DFT results

## rhodium germanide (RhGe<sub>2</sub>) (C2/m)
DFT-r2SCAN results
mean atoms-in-molecules (AIM) basin volume for Rh: 17.0 Å^3
mean atoms-in-molecules (AIM) basin volume for Ge: 15.8 Å^3